1. RbPrTe2 (space group R-3m): PBEsol average DOS within approximately ±0.2 eV of the Fermi level 2.249 states/eV per atom, average Fermi velocity 0.432 10⁵ m/s, spin polarization near the Fermi level 100 %, maximum atom-resolved spin moment 1.978 μ_B
2. Au2ZnSiSe4 (space group Pmn21), -3% uniaxial strain along [001], other dimensions held: HSE06 calculated electronic band gap 1.75 eV
3. Mg2CdZnO4 (space group P3m1), -1.2% biaxial strain in the (0001) plane: PBEsol conduction-band effective mass 0.24 mₑ
4. AgCuSc₂Te₄ (space group Ima2, orthorhombic): HSE06 calculated electronic band gap 1.11 eV
5. ZnO2 (space group Pa-3), +3% uniaxial strain along [110]: r2SCAN volume per atom 9.8 Å^3/atom
6. MoMg₂O₅ (space group Cmcm, orthorhombic), 5 GPa: r2SCAN calculated electronic band gap 2.02 eV
7. Al₅Pt₃Ti (space group Imm2, orthorhombic), under uniaxial strain of +2% in the [100] direction: LAK average DOS within approximately ±0.2 eV of the Fermi level 0.523 states/eV per atom
8. BiTaTi₂Zr₄ (space group Amm2, orthorhombic): r2SCAN+SOC volume per atom 21.1 Å^3/atom
9. K₂SeF₂Cl₄ (space group I4/mmm, tetragonal): DD-RSH-CAM calculated electronic band gap 4.81 eV
10. carbon disulfide (space group P4₂/mnm, tetragonal), (001) biaxial strain, ε = +1.5%: PET-OMAD-S+D3(BJ) (machine-learned potential) (remark: doubtful: it relaxed to a cell whose proportions differ from the given one's by over 8%) strain energy E_s 0.663 meV/atom, average in-plane stress (σ_xx + σ_yy)/2 (tensile > 0) 0.168 GPa
11. K2Li2HfS4 (space group C2/m): HSE06 (remark: doubtful) conduction-band effective mass 0.54 mₑ
12. Cu₂PtSc₂ (space group I4/mmm, tetragonal): r2SCAN bulk modulus B 127 GPa